Sn4Ag3Cu2Ni3 (space group P2/m, No. 10) by MACE-MPA-0 (machine-learned potential) → shear modulus (Hill average) 17.29 GPa, Young's modulus (Hill average) 47.75 GPa, highest zone-centre vibration of the computed cell 219.1 cm⁻¹, Poisson's ratio (Hill average) 0.381, longitudinal speed of sound in a polycrystal 3.245 km/s, transverse speed of sound in a polycrystal 1.422 km/s
ZnMg2CdO4 (space group Amm2, No. 38) by MACE-MPA-0 (machine-learned potential) → shear modulus (Hill average) 27.51 GPa, Young's modulus (Hill average) 75.19 GPa, highest zone-centre vibration of the computed cell 565.2 cm⁻¹, energy of mixing from CdZn3O4 and CdMg3O4 in the Amm2 structure -1.585 meV/atom, Poisson's ratio (Hill average) 0.366, longitudinal speed of sound in a polycrystal 5.508 km/s